| Crystal | Case | Theory | Remark | Average formation energy per adsorbate with respect to CH4 and H2 gases, 0.6 adsorbates/nm² [eV] | Average formation energy per adsorbate with respect to CH4 and H2 gases, 1.3 adsorbates/nm² [eV] | Average formation energy per adsorbate with respect to CH4 and H2 gases, 1.9 adsorbates/nm² [eV] | Average formation energy per adsorbate with respect to CH4 and H2 gases, 2.6 adsorbates/nm² [eV] | Average formation energy per adsorbate with respect to CH4 and H2 gases, 3.9 adsorbates/nm² [eV] | Average formation energy per adsorbate with respect to CH4 and H2 gases, 4.5 adsorbates/nm² [eV] |
|---|---|---|---|---|---|---|---|---|---|
| an adlayer of Cp on Mo(111) | 1.55 nm² cell | optB88-vdW//rev-vdW-DF2 | not checked against measurements | 3.60 | 3.81 | 3.90 | 4.08 | 4.40 | 4.74 |